surface obtained by adding 3.4 HBr units per nm² to clean Si(100) with p(2×2) dimer buckling, recoil ejection of Br from the surface, PKA: outermost Br with 1 Br–Si bond to the surface, direction: outward normal, cell: 1.18 nm², temperature: 0 K | r²SCAN (remark: on a coarse k-mesh that may miss the band edges) | theoretical band gap of the slab (before the kick): 1.64 eV
hydrogen-terminated Si0.5Ge0.5 (100) in the 2×1 reconstruction with singly capped dimer atoms, recoil ejection of SiH from the surface, kick 25° from the outward normal at a random open azimuth to the group SiH as a whole, which has 3 Si-Ge bonds to the surface and whose Si lies 1.47 Å below the highest atom, 1.22 nm² cell at 0 K | r²SCAN (remark: on a coarse k-mesh that may miss the band edges) | theoretical band gap of the slab (before the kick): 1.71 eV
β-Si3N4(0001) with 6.0 NH2 and 6.0 NH per nm², then modified (added HCl: 2.7 per nm²), recoil ejection of NH4 from the surface, kick along the outward normal to the group NH4 as a whole, which has no covalent bonds to the surface and whose N lies 1.01 Å below the highest atom, 1.50 nm² cell at 0 K | r²SCAN (remark: on a coarse k-mesh that may miss the band edges) | theoretical band gap of the slab (before the kick): 4.80 eV
bare amorphous HfO2, recoil ejection of O from the surface, 1.19 nm² slab at 0 K, outermost O launched along the outward normal, 2 bonds to substrate Hf | r²SCAN (remark: a learned potential made the glass; on a coarse k-mesh that may miss the band edges) | theoretical band gap of the slab (before the kick): 4.30 eV